ε-Cu3Sn [No. 59], (001) plane strained biaxially by +2.4% by r²SCAN+rVV10 -> density of states N(E) averaged over approximately EF ± 0.2 eV 0.238 states/eV per atom, E(ε) − E(0) 6.654 meV per atom, direction-averaged in-plane stress σip (positive for tension) 3.183 GPa
BrILiRb [No. 160] by r²SCAN+D4 -> directional harmonic mean hole mass ⟨1/mh*⟩⁻¹ 1.058 mₑ
Cd2HgMg2S5 [No. 160], -1.5% [0001] uniaxial strain by GGA-PBEsol -> lattice constant a 4.106 angstrom, c 49.07 angstrom, volumetric mass density 4.410 g/cc, ⟨dNN⟩ 2.479 angstrom, shortest S–neighbor distance in the first coordination shell 2.432 angstrom, distance from sulfur to the furthest atom in its first coordination sphere 2.537 angstrom
kesterite-type Cu2MgS4Sn, (001) plane strained biaxially by +1% by PET-MAD-S 1.6 (machine-learned potential) -> E(ε) − E(0) 0.783 meV per atom, direction-averaged in-plane stress σip (positive for tension) 0.606 GPa
orthorhombic NiGe [Pnma], +1.5% shear strain between [001] and [100] by SevenNet-0 (machine-learned potential) -> E(ε) − E(0) 0.534 meV per atom, shear component of the stress tensor 0.837 GPa
LuO3Y [No. 167] by GGA-PBE -> wavenumber of the lowest-lying optical phonon at the Brillouin zone centre (negative if imaginary) -187.6 cm-1
NbReS3Te [No. 156] by MACE-MPA-0 (machine-learned potential) (remark: doubtful: it includes the strain energy of another functional's geometry) -> formation energy per atom -0.44 eV atom⁻¹
PbTiN2 [R-3m], at 8 GPa by GGA-PBE -> calculated VBM–CBM gap 0.00 eV